DFT results

ωB97M-V//ωB97X-D3(BJ) gives the gas-phase protolysis MoF6 + (CH3)2NNH2 → Mo(CH3N(CH3)NH)F5 + HF (remark: this method missed its lab check on transition metals' reaction enthalpies) a molar reaction enthalpy Δ_rH at T = 298 K of -55.9 kJ mol⁻¹, a reaction Gibbs energy Δ_rG at 100 °C and 1 bar of -46.8 kJ mol⁻¹, a reaction Gibbs energy Δ_rG at 200 °C and 1 bar of -44.3 kJ mol⁻¹, a reaction Gibbs energy Δ_rG at 300 °C and 1 bar of -42.0 kJ mol⁻¹ and a reaction Gibbs energy Δ_rG at 400 °C and 1 bar of -39.9 kJ mol⁻¹.

ωB97M-V//PBE0-D3(BJ) predicts that the gas-phase reaction Hf(OEt)4 + NH3 → Hf(NH2)(OEt)3 + EtOH (remark: not checked against measurements) has a ΔH(298 K) of reaction of 71.9 kJ mol⁻¹, a reaction Gibbs free energy at 298 K and 1 bar of 67 kJ mol⁻¹, a reaction Gibbs free energy at 500 K and 1 bar of 61 kJ mol⁻¹ and a reaction Gibbs free energy at 700 K and 1 bar of 54 kJ mol⁻¹.

CCSD(T)//ωB97X-D3(BJ) gives the ligand-exchange pathway from BBr3 + Si2H6 to BHBr2 + SiH3SiH2Br in the gas phase (remark: not checked against measurements) a molar reaction enthalpy Δ_rH at T = 298 K of -21.2 kJ mol⁻¹.

r2SCAN-D4//PBE0-D3(BJ) gives the gas-phase reaction Nb(NtBu)(OiPr)3 → Nb(NtBu)H(OiPr)2 + Me2CO (remark: not checked against measurements) a ΔH(298 K) of reaction of 199.2 kJ mol⁻¹.

r2SCAN-D4//PBE0-D3(BJ) predicts that the gas-phase reaction MnCp2 + NH3 → MnCp(NH2) + CpH (remark: not checked against measurements; a ground state's spin is unsure) has a ΔH(298 K) of reaction of 72.7 kJ mol⁻¹.

ωB97M(2)//PBE0-D3(BJ) predicts that the gas-phase reaction SH2 → S + H2 (remark: not checked against measurements) has a ΔH(298 K) of reaction of 301.0 kJ mol⁻¹.

r2SCAN-D4//ωB97X-D3(BJ) gives the gas-phase reaction MoO2Br2 + SiH(OSiH3)3 → MoH(O)2Br + SiBr(OSiH3)3 (second reactant: a molecular model of a hydride; surface modeled: silica) (remark: not checked against measurements) a molar reaction enthalpy Δ_rH at T = 298 K of 44.3 kJ mol⁻¹.

PBE0-D3(BJ)//ωB97X-D3(BJ) predicts that the gas-phase reaction Hf(N(CH3)2)3Cp + cyclo[OSiH2OSiH2] → Hf(OSiH2OSiH2N(CH3)2)(N(CH3)2)2Cp (second reactant: a molecular model of a siloxane ring of two Si; surface modeled: silica) (remark: not checked against measurements) has a molar reaction enthalpy Δ_rH at T = 298 K of -198.0 kJ mol⁻¹.

ωB97M-V//PBE0-D3(BJ) predicts that the gas-phase reaction VH4 + H2O → VH3(OH) + H2 (remark: not checked against measurements) has a ΔH(298 K) of reaction of -173.2 kJ mol⁻¹, a reaction Gibbs free energy at 298 K and 1 bar of -170 kJ mol⁻¹, a reaction Gibbs free energy at 500 K and 1 bar of -169 kJ mol⁻¹ and a reaction Gibbs free energy at 700 K and 1 bar of -168 kJ mol⁻¹.

optB88-vdW//PBE0-D3(BJ) gives the gas-phase reaction Ni(CH2CHCH2)Cp → NiCp + CH2CHCH2 (remark: not checked against measurements) an enthalpy change for the reaction at 298 K of 347.1 kJ mol⁻¹.

ωB97M-V//PBE0-D3(BJ) gives the gas-phase reaction Al(CH3)2Cl → Al(CH3) + CH3Cl (remark: not checked against measurements) an enthalpy change for the reaction at 298 K of 345.1 kJ mol⁻¹.

r2SCAN-D4//ωB97X-D3(BJ) gives the gas-phase reaction In(CH3)3 + CH3OH → In(CH3O)(CH3)2 + CH4 a molar reaction enthalpy Δ_rH at T = 298 K of -78.9 kJ mol⁻¹.

ωB97M(2)//PBE0-D3(BJ) predicts that the gas-phase reaction MoBr5 + NH3 → MoBr4(NH2) + HBr (remark: not checked against measurements) has a ΔH(298 K) of reaction of 5.9 kJ mol⁻¹.

r2SCAN-D4//ωB97X-D3(BJ) predicts that the ligand-exchange pathway from Al(CH3)2Cl + AlH(CH3)2 to AlH(CH3)Cl + Al(CH3)3 in the gas phase (remark: not checked against measurements) has a molar reaction enthalpy Δ_rH at T = 298 K of 4.7 kJ mol⁻¹.

PW6B95-D3(BJ)//ωB97X-D3(BJ) gives the gas-phase oxidative addition Co(CO)2(NO) + Si2H6 → Co(SiH3)2(CO)2(NO) (remark: the same calculation in ωB97M-V missed its lab check on transition metals' reaction enthalpies; spin-contaminated; the path may end in a higher isomer of the product) a molar reaction enthalpy Δ_rH at T = 298 K of -67.9 kJ mol⁻¹.

r2SCAN-D4//PBE0-D3(BJ) predicts that the gas-phase reaction Ge(nPr)Cl3 → GeHCl3 + propene (remark: not checked against measurements) has a ΔH(298 K) of reaction of 134.5 kJ mol⁻¹.

PBE0-D3(BJ)//ωB97X-D3(BJ) predicts that the gas-phase reaction Ru(EtCp)(dmpd) + Si(NH2)4 → Ru(NHSi(NH2)3)(EtCp) + Hdmpd (second reactant: a molecular model of an amino group; surface modeled: silicon nitride; Hdmpd: 2,4-dimethyl-1,3-pentadiene, dmpd: 2,4-dimethylpentadienyl) (remark: not checked against measurements; the new group bends back onto the metal, which a surface may not allow) has a molar reaction enthalpy Δ_rH at T = 298 K of 126.4 kJ mol⁻¹.

PBE0-D3(BJ) gives the gas-phase reaction MoOCl4 + NH3 → MoOCl3(NH2) + HCl (remark: not checked against measurements) a ΔH(298 K) of reaction of 25.9 kJ mol⁻¹ and a molar reaction entropy Δ_rS_m at 298 K and 1 bar of 16 J/(mol K).

r2SCAN-D4//ωB97X-D3(BJ) gives the gas-phase reaction HfI4 + SiF(OSiH3)3 → HfFI3 + SiI(OSiH3)3 (second reactant: a molecular model of a fluoride; surface modeled: silica) (remark: not checked against measurements) a molar reaction enthalpy Δ_rH at T = 298 K of 33.8 kJ mol⁻¹.

r2SCAN-D4//PBE0-D3(BJ) predicts that the gas-phase reaction Zn(NEtMe)2 + HF → ZnF(NEtMe) + HNEtMe (remark: not checked against measurements) has a ΔH(298 K) of reaction of -54.9 kJ mol⁻¹.

r2SCAN-D4//PBE0-D3(BJ) gives the gas-phase reaction CH3NHCH2CH2N(CH3)CH3 → CH3N(CH2)CH3 + CH3NHCH2 (remark: not checked against measurements) an enthalpy change for the reaction at 298 K of 264.3 kJ mol⁻¹.

rev-vdW-DF2//PBE0-D3(BJ) predicts that the gas-phase reaction Al(EtCp) → AlH + cyclo[C(CHCH3)CHCHCHCH] (remark: not checked against measurements) has an enthalpy change for the reaction at 298 K of 269.4 kJ mol⁻¹.

ωB97M-V//ωB97X-D3(BJ) gives the gas-phase ligand exchange TaI5 + SiH3N(CH3)2 → Ta(N(CH3)2)I4 + SiH3I (remark: not checked against measurements) a molar reaction enthalpy Δ_rH at T = 298 K of -48.9 kJ mol⁻¹, a reaction Gibbs energy Δ_rG at 100 °C and 1 bar of -49.6 kJ mol⁻¹, a reaction Gibbs energy Δ_rG at 200 °C and 1 bar of -49.9 kJ mol⁻¹, a reaction Gibbs energy Δ_rG at 300 °C and 1 bar of -50.1 kJ mol⁻¹ and a reaction Gibbs energy Δ_rG at 400 °C and 1 bar of -50.4 kJ mol⁻¹.

CCSD(T)//PBE0-D3(BJ) gives the gas-phase reaction TeH(NEt2) → TeH2 + EtN=CHMe (remark: not checked against measurements) a ΔH(298 K) of reaction of 20.0 kJ mol⁻¹.